{"compound": "bare CoSi2(111), ending in a Si-Co-Si trilayer", "system": "surface Co atom (bonded to 7 Si, and to Mo of the adsorbate; 0.5 Å below the adsorbate-free surface's top heavy atom) beside intact adsorbed MoO2Cl2, coverage 0.91 per nm²", "method": "r2SCAN ΔSCF on r2SCAN+rVV10 geometries", "remark": "its lab check passed, but had no case like this; partly dissociated, with a bond stretched by over 18%; its calibration, in a metal, may not carry over", "core-level Co 2p3/2 binding energy (from the Fermi level, calibrated to one measured line) [eV]": 778.45}
{"compound": "Co(0001) (clean surface)", "system": "surface Co atom (bonded to 9 Co, and to Cl of the adsorbate; level with the adsorbate-free surface's top heavy atom; one of 6 alike) beside reacted Si(nPr)Cl3 (split into C3H7ClSi (on Co) and 2 × Cl (on Co)), surface coverage 1.19 nm⁻²", "method": "RPBE ΔSCF on r2SCAN+rVV10 geometries", "remark": "its lab check passed, but had no case like this; its calibration, in a metal, may not carry over; other products may be lower; about the mean of a spin-split line", "core-level Co 2p3/2 binding energy (from the Fermi level, calibrated to one measured line) [eV]": 778.08}